Compound, Case, Theory, Remark, Result
bare (11-20) face of AlN, "reaction N2H4(g) → N2H3* + H* (dissociative adsorption; N2H3 goes to the Al atom and H to the N atom) at two bonded surface atoms (bare Al and bare N), in-plane supercell area of 1.07 nm²", r²SCAN+rVV10, charges from the smooth valence density, total Bader charge of the atoms that came from the gas (at the transition state) -0.17 e; total Bader charge of the atoms that came from the gas (with the products adsorbed) -0.41 e
α-cristobalite SiO2(101) with 4.9 single silanols per nm², "etch step (*CH2)2(*O)SiF + H2O(g) → (*CH2)2SiF(OH) + *OH (H2O breaking the Si-O back bond; CH2 in place of two of the site's O neighbours), 1.63 nm² cell", r²SCAN+rVV10, charges from the smooth valence density, total Bader charge of the atoms that came from the gas (at the transition state) -0.07 e; total Bader charge of the atoms that came from the gas (with the products adsorbed) -0.14 e
unpassivated GaAs(110) surface, "etch step *GaF + HF(g) → *GaF-F + H (on 1 As) (HF splitting its H-F bond; once the site has reacted with 1 HF), simulation cell of 1.35 nm²", r²SCAN+rVV10, the saddle covers only a later part of the step; charges from the smooth valence density, total Bader charge of the atoms that came from the gas (at the transition state) -0.39 e
bare β-Si3N4(10-10), "etch step CCl4(g) → CCl3 (near the surface, with no covalent bond to it) + Cl (on 1 Si), with the surface's N-Si and N-Si parted (CCl4 breaking its C-Cl bond), 1.32 nm² cell", r²SCAN+rVV10, a lower product lies off this path; charges from the smooth valence density, total Bader charge of the atoms that came from the gas (with the products adsorbed) -0.77 e
bare (11-20) face of GaN, "reaction Si2H6(g) → SiH3* + SiH3* (dissociative adsorption; SiH3 goes to the N atom and SiH3 to the Ga atom) at two bonded surface atoms (bare Ga and bare N), in-plane supercell area of 1.14 nm²", r²SCAN+rVV10, charges from the smooth valence density, "total Bader charge of the atoms that came from the gas (after the step, with any gaseous product gone) 0.68 e"